First-principles data

A Zn atom (bonded to 5 O; to 4 O without the defect; 2.99 Å from the defect) at an O vacancy with one H 4.2 Å away (charge -1; as H on metal; the missing O was bonded to 2 In and 2 Zn; the metals nearest to the vacant site are In at 1.6 Å, Zn at 2.0 Å, Zn at 2.5 Å, In at 3.1 Å and Zn at 3.3 Å) in non-crystalline In-Zn oxide of metal composition In:Zn = 1:2 was studied in HSE06 on r2SCAN geometries (remark: such values missed their lab check; a learned potential made the glass; it may ionize in a larger cell; metals trap two of the electrons, and in HSE06 such forms are almost never as stable as charge +1), where its ⁶⁷Zn C_Q equals 23.8 MHz.
A Zn atom (bonded to 4 O; 3.48 Å from the defect) at interstitial H (charge +1; as a hydroxyl; nearest metals Zn at 2.5 Å, Zn at 2.5 Å, Ga at 2.7 Å, Zn at 2.9 Å and Zn at 3.3 Å) in non-crystalline Ga-Zn oxide of metal composition Ga:Zn = 1:5 was studied in r²SCAN (remark: such values missed their lab check; a learned potential made the glass; the sign means little, as η is near 1), where its ⁶⁷Zn C_Q equals -21.4 MHz and its asymmetry parameter of the nuclear quadrupole interaction equals 0.96.